Q: What does rev-vdW-DF2 give for the CH₂C(C)CH₂ adsorbate on Ru(10-15)?
A: The closest C(ads)–Ru(surf) contact is 2.03 Å, the longest intra-adsorbate C-C bond length is 1.47 Å and the C–H bond distance in the adsorbate is 1.10 Å.